Calculated properties

HSE06 run on CsNaB10O14(OH)4 in Pc finished: computed energy band gap = 7.67 eV
HSE06 run on tetragonal hafnia finished: computed energy band gap = 6.36 eV [experimental value: HfO2 (phase not stated): band gap 5.6 eV]
HSE06 run on antifluorite disodium oxide finished: computed energy band gap = 3.54 eV
r²SCAN run on LiCaPaF8 in Pmmm finished: computed energy band gap = 4.72 eV
DD-r2SCANH with spin-orbit coupling run on GaSiO3 in P-31m finished: computed energy band gap = 6.90 eV
HSE06 run on Ba4Mg(CN2)4F2 in I-4 finished: computed energy band gap = 4.94 eV
r²SCAN run on NiAs-type TiSb in P63/mmc, no spin finished: computed energy band gap = 0.00 eV
HSE06 run on β-lithium aluminum oxide finished: computed energy band gap = 6.89 eV
GW (G0W0 from r2SCAN) run on Ba8Bi4O17 in Cm finished: computed energy band gap = 2.32 eV
HSE06 run on Ca3Mo2O7 in Cmc21 finished: computed energy band gap = 1.62 eV
HSE06 run on Th3AsN3 in R3m finished: computed energy band gap = 1.55 eV
HSE06 run on CuGa2AsTe2 in I-4m2 finished: computed energy band gap = 0.87 eV
HSE06 run on Sc2OSe2 in Pnma finished: computed energy band gap = 2.11 eV
r²SCAN run on CaPb7 in Fm-3m finished: computed energy band gap = 0.00 eV
HSE06 run on Ge3TeSe2 in P-3m1 finished: computed energy band gap = 0.00 eV
r2SCAN+U run on Fe7Si4O16 in P21/c finished: computed energy band gap = 1.22 eV